First-principles data

gas-phase reaction Al(CH3O)Cl2 → AlHCl2 + HCHO by transition-state theory on r2SCAN-D4//PBE0-D3(BJ) with Lindemann falloff (remark: the same calculation in ωB97M-V missed its lab check on main-group rates; the saddle lies below the separated products) → base-10 logarithm of the reaction rate constant in s⁻¹ at 300 °C in N2 at 100 Pa -3.7
single Ge-for-Mo substitution 4.6 Å deep in the Mo/Si-terminated (110) slab of tetragonal MoSi2 by rev-vdW-DF2 (remark: this method missed its lab check on pure metals) → ΔE_sub (Ge from Ge(s), Mo to Mo(s)) 4.80 eV
a-In–Ga–Zn–O with cation ratio In:Ga:Zn = 10:1:1, O atom (bonded to 3 In at 2.05 to 2.12 Å), pristine structure from quench run 1 by r2SCAN with semicore states (remark: such values missed their lab check; a learned potential made the glass) → ¹⁷O quadrupolar coupling constant C_Q 4.30 MHz
bare (111)-oriented copper surface, ordered monolayer of the thiol C4H10S (R-SH → RS* + ½ H2, R = butyl), 5.21 × 10¹⁴ molecules/cm², 2 per cell by BEEF-vdW on rev-vdW-DF2 geometries (remark: not checked against measurements; without the metal adatoms that real thiolates bind) → SAM formation energy per molecule vs the unfunctionalized surface and gas-phase precursor (negative if exothermic) -0.87 eV
reaction Ru(acac)2(CO)2* → Ru(acac)(CO)2* + acac* on Ru(0001) precovered with 1.9 acac per nm², 1.59 nm² cell, acac: acetylacetonate by harmonic transition-state theory on rev-vdW-DF2 (remark: this method missed its lab check on clean surfaces' barriers; a lower path may have been missed; any barrier to entering the layer is left out; DFT didn't follow the whole path; may be too fast, as any rise to the separated fragments isn't counted) → log10 of the unblocked reaction probability per gas-surface encounter at 300 °C (no blocking by the layer) 0.0
gaseous Se(iPr)⁺, cation of: isopropylselenium by ωB97M-V//ωB97X-D3(BJ) → spin degeneracy of the electronic ground state 3
bare W(110), reaction MoF6 → MoF5* + F* at a full inhibitor layer of 3-hexyne (bound by hexyne → C6H9* + ½ H2; 3.4 per nm²), less one molecule per cell,, 1.48 nm² cell by optB88-vdW//r2SCAN+rVV10 (remark: not checked against measurements; an unconfirmed saddle) → ΔE‡ relative to the separated reactants -2.80 eV, activation barrier relative to the adsorbed state 0.15 eV, shift of the transition-state energy by the inhibitor, inhibited less uninhibited surface, each at its best site -0.09 eV
otherwise clean Si(001)-2×1 with rebonded SB steps, reaction SiH2Cl* → SiH2* + Cl* (decomposition of an adsorbed fragment; the group's Cl moves to a surface Si atom that is three or more bonds from its site, and its Si atom bonds to a surface Si atom that is bonded to its site) at two neighbouring rebonded atoms at a step's foot (Si-SiH2Cl and Si-Cl), 4.73 nm² cell by transition-state theory on RPBE//r2SCAN+rVV10 (remark: r2SCAN+rVV10 missed its lab check on barriers; a bare dimer is flat rather than buckled in some state; its electronic state is in doubt; the steps were kept buckled, though a level form with spins is lower in some methods) → log10 k (k in s⁻¹) at 400 °C 4.9, log10 k (k in s⁻¹) at 600 °C 6.8, log10 k (k in s⁻¹) at 800 °C 8.0, log10 k (k in s⁻¹) at 1000 °C 8.8
HfO2 (polar orthorhombic, No. 29) doped with La on 3.12% of cation sites and F on 1.56% of anion sites, fully relaxed, single Hf31LaO63F SQS by LDA (remark: not checked against measurements) → lattice constant a 5.195 Å, lattice parameter b 5.002 Å, unit-cell parameter c 5.020 Å
gaseous Ru(CO)3(PF3), name: tricarbonyl(trifluorophosphine)ruthenium by ωB97X-D3(BJ) → vibrational zero-point energy 0.977 eV
a free-standing (010) film of 6 cation layers cut from monoclinic (P21/c) ZrO2, with 4 H2O taken up on each face per 27 Å² cell by HSE06 on r2SCAN+rVV10 geometries (remark: not checked against measurements; some molecules are loosely bound and turn easily; sensitive to the arrangement of H; the k-mesh can miss a band edge) → electron affinity (EA) based on the bulk conduction band edge, averaged over the top and bottom surfaces 2.41 eV
NH2/NH-terminated amorphous Si3N4 (4.3 NH2/nm², 4.3 NH/nm²), reaction C2F3O2* + H* → CHF3 + CO2* at a full inhibitor layer of CF3COOH (bound by CF3COOH + NH2* → C2O2F3* + NH3; 3.4 per nm²), cell footprint 1.16 nm² by transition-state theory on r2SCAN+rVV10 (remark: this method missed its lab check on layers' densities and losses; its edge-sharing tetrahedra may be unusually reactive; one patch of a glass that a learned potential made; the slab has a lower form) → Arrhenius activation energy in the forward direction at 250 °C 2.88 eV, log10 of the forward pre-exponential factor (in s⁻¹) at 250 °C 13.7, log10 of the forward rate constant in s⁻¹ at 250 °C -14.0, log10 of the rate constant of the reverse reaction in s⁻¹ at 250 °C -17.8, −kB d ln k_des/d(1/T) of the gaseous product at 250 °C 0.38 eV, log10 of the product desorption prefactor in s⁻¹ (250 °C) 15.4
bare Rh(111) versus amorphous SiO2 with 4.1 OH per nm², initial uptake of HfCl4 with no inhibitor, precursor at 10 Pa by transition-state theory on rev-vdW-DF2//r2SCAN+rVV10 (no better than guessing on published processes) (remark: this method missed its lab check on sticking probabilities; first steps on ideal surfaces, not a film's selectivity; one patch of a glass that a learned potential made; the slab has a lower form; this approach missed its lab check on selectivity; uptake on Rh(111) may be too high) → log10[uptake rate on Rh(111) / uptake rate on SiO2] at 150 °C 0.1, log10[uptake rate on Rh(111) / uptake rate on SiO2] at 250 °C 0.4, log10[uptake rate on Rh(111) / uptake rate on SiO2] at 350 °C 0.0
aqueous species Ru(C6H6O7)(H2O)4⁺, octahedral, doublet, ligand bound by 1 alcohol O and 1 carboxyl O, protonated at carboxyl O ×2; ligand, in any protonation state: citrate by ωB97M-V/SMD//B3LYP-D4 with no outer waters → IAO partial charge of Ru 1.32 e, intrinsic atomic orbital charge on the citrate ligand -0.99 e, average IAO charge per water ligand 0.17 e, most positive H atomic charge (IAO) 0.445 e, atomic spin population of ruthenium 0.86
individual Mg atom on the (111) surface of Ni by RPBE → shortest distance to an Ni atom at the transition state of the lowest-barrier hop 2.48 Å, hTS of the easiest hop (zero at the clean surface's outermost atom) 2.06 Å, net atomic charge from Bader analysis at the saddle of the easiest hop 1.09 e, absolute Hirshfeld spin moment of the adatom at the saddle point of the easiest hop 0.03 Bohr magnetons
N on O's site in amorphous InGaZnO4 of low density (4.75 g/cm³), mean over sites by HSE06 (relaxed in HSE06) (remark: a learned potential made the glass; not checked against measurements, and a related check on crystals missed) → correlation energy U 0.47 eV
methylated amorphous SiO2 (a model of SiOCH), with 2.8 Si-CH3 and 1.4 OH per nm², reaction BuCCH → C6H9* + H* (by C-H scission, opening one of the surface's Si-O bonds; BuCCH = 1-hexyne), 1.45 nm² cell by ωB97M-V//r2SCAN+rVV10 (remark: r2SCAN+rVV10 missed its lab check on barriers; one patch of a glass that a learned potential made; the slab may have a lower form) → activation barrier relative to the adsorbed state 2.73 eV, ΔE‡ relative to the separated reactants 1.90 eV
C2H2 adsorbed on monolayer MoS2 (freestanding), molecular adsorption, coverage 0.72 nm⁻² by r2SCAN+rVV10 (remark: some Bader basins are ill defined) → adsorbate charge state from Bader charge analysis (net charge, electron gain negative) 0.01 e
zinc-blende gallium(III) phosphide, P self-interstitial (P_i), charge 0, spin 1/2, about Cs symmetry, nucleus: P with 1 P at 2.10 Å and 1 Ga at 2.24 Å, part of the defect and with the most spin by DD-PBE0 on HSE06 geometries (remark: the isotropic part lacks core polarization) → ³¹P Fermi contact hyperfine constant 45.1 MHz, dipolar ³¹P hyperfine coupling T (A∥ = A_iso + 2T) 185 MHz
hydrogen–chromium neutral-atom pair in isolation, head-on impact, CM-frame energies, lowest electronic state obtained by scalar-relativistic CCSD(T) (remark: not checked against measurements) → minimum interatomic separation R_min in a collision at 1 eV 1.119 Å, minimum interatomic separation R_min in a collision at 3 eV 1.027 Å, minimum interatomic separation R_min in a collision at 10 eV 0.847 Å, minimum interatomic separation R_min in a collision at 30 eV 0.639 Å, minimum interatomic separation R_min in a collision at 100 eV 0.4343 Å, minimum interatomic separation R_min in a collision at 300 eV 0.2819 Å
pseudomorphic Rh on Mo(110) by rev-vdW-DF2 (remark: the same calculation in r2SCAN+rVV10 missed its lab check on wetting) → energy change per atom on transferring metal from its unstrained bulk to monolayer 1 (negative when it wets) -0.59 eV, energy per atom to add ML 2, referenced to strain-free bulk metal 0.48 eV, energy per atom to add ML 3, referenced to strain-free bulk metal 0.17 eV, Δγ = (EML/sub − E_sub − N E_bulk)/A -1.35 J/m², first-layer binding energy per atom with respect to isolated gas-phase atoms (positive if bound) 6.70 eV, ΔE_bury per atom (first ML beneath one substrate layer) 0.62 eV
B3 aluminium phosphide, substitutional Sn on the P site (SnP), defect charge -1, carrier-phonon scattering not included by HSE06 (partly with r2SCAN force constants) + T-matrix and Boltzmann transport (remark: the same calculation in r2SCAN missed its lab check on dopants that give free carriers; the defect's scattering is probably a little low) → defect density threshold for 10% suppression of κph at T = 300 K 2.3e+18 cm^-3, defect density threshold for 50% suppression of κph at T = 300 K 5.6e+19 cm^-3
4H-silicon carbide, substitutional Ir on the Si site (IrSi), 4H polytype, Si(h) site, q = +1, no phonon-carrier scattering, defect concentration 1×10²⁰ cm⁻³, directionally averaged by PBEsol (partly with r2SCAN force constants) + T-matrix and Boltzmann transport (remark: the same calculation in r2SCAN missed its lab check on dopants that give free carriers; the defect's scattering is probably a little low; from a small supercell, whose images affect the defect strongly; the force constants are rough) → lattice thermal conductivity κL at 300 K for a boundary mean free path of 20 nm 25.1 W m⁻¹ K⁻¹, lattice thermal conductivity κL at 300 K for a boundary mean free path of 100 nm 53.5 W m⁻¹ K⁻¹, lattice thermal conductivity κL at 300 K for a boundary mean free path of 1000 nm 82.7 W m⁻¹ K⁻¹
a shorted capacitor of tetragonal (P4mm) BaTiO3 (001) between Au(001) electrodes, 17 cation planes thick, ending in BaO, fcc Au strained to fit the film, abrupt single-domain model, planes counted from the interface that the polarization points away from by r2SCAN+rVV10 (remark: not checked against measurements) → out-of-plane polar cation–anion displacement δz in cation plane 1 0.18 Å, out-of-plane polar cation–anion displacement δz in cation plane 2 0.08 Å, out-of-plane polar cation–anion displacement δz in cation plane 3 0.12 Å, out-of-plane polar cation–anion displacement δz in cation plane 4 0.11 Å, out-of-plane polar cation–anion displacement δz in cation plane 5 0.10 Å, out-of-plane polar cation–anion displacement δz in cation plane 6 0.11 Å
m-HfO2 (space group P21/c) with substitutional La at 6.25% and Gd at 6.25% of cation sites plus charge-compensating vacancies at 3.12% of O sites, fully relaxed, single Hf28La2Gd2O62 SQS by r2SCAN+rVV10 (remark: not checked against measurements) → relative energy (polar Pca2_1 phase = 0) -11.3 meV per formula unit
Σ13 (31-40)[0001] symmetric tilt grain boundary in hcp Os by r2SCAN (remark: not checked against measurements) → ideal work of separation referenced to relaxed pristine surfaces 5.83 J/m², ideal work of cleavage of the bulk crystal on the GB planes 8.25 J/m²
polar orthorhombic (Pca21) ZrO2 with Y on 12.5% of the cation sites and compensating vacancies on 3.12% of the O sites, (111) film, biaxial strain ε = 0%, one quasi-random cation arrangement in a Zr28Y4O62 cell by r2SCAN+rVV10 (remark: a more distorted form of the stress-free polar phase is lower) → ⟨Z*⟩ of Y 3.99 e, ⟨Z*⟩ of Zr 5.29 e, ⟨Z*⟩ of O -2.65 e
gas-phase dissociation Hf(OMe)3(SMe)⁻ → Hf(OMe)3 + SMe⁻ by ωB97M-V//ωB97X-D3(BJ) (remark: not checked against measurements; the ion is at best metastable; a dipole-bound anion wouldn't show in this basis) → dissociation energy (T = 0 K) 1.73 eV
a-InZnO (In:Zn = 5:1), In atom (bonded to 5 O; 3.78 Å from the defect) at an O vacancy holding one H (charge +1; as H on metal; the missing O was bonded to 4 In and 1 Zn; nearest metals Zn at 1.9 Å, In at 2.4 Å, In at 2.6 Å, In at 2.8 Å and In at 2.8 Å) by r2SCAN (remark: not checked against measurements; a learned potential made the glass; without the cell's charged background, about 0.2 eV higher per unit of positive charge; with the core hole its sign may differ) → initial-state ΔBE(In 1s) vs. the In mean in the defect-free film 0.02 eV, change in the atom's initial-state In 1s binding energy on introducing the defect 0.24 eV
Ir(CH2CHCH2)3 adsorbed on Ir(111) precovered with 3.7 CH3C per nm², 1.61 nm² cell by r2SCAN+rVV10//rev-vdW-DF2 (remark: the same calculation in rev-vdW-DF2 missed its lab check on clean surfaces) → adsorbate binding energy (negative = attractive) -1.02 eV
B-Nb2O5 (space group C2/c), Cl on O's site, on the 8f site with 2 Nb neighbours at a mean 1.94 Å, with the pure elements as reservoirs by r2SCAN with HSE06 band edges (remark: not converged with the cell's size; not checked against measurements) → midgap formation energy 1.62 eV, ground-state defect charge for EF − EV = Eg/2 1 e
T2-phase Ta5GeB2, r2SCAN-optimized geometry by LAK → a-axis ρ₀λ figure of merit in the constant-mean-free-path approximation 18.3 ×10⁻¹⁶ Ω m², ρ₀λ product along c (constant mean free path approximation) 21.1 ×10⁻¹⁶ Ω m², ρ0λ from the directionally averaged conductivity in the constant-mean-free-path approximation 19.1 ×10⁻¹⁶ Ω m²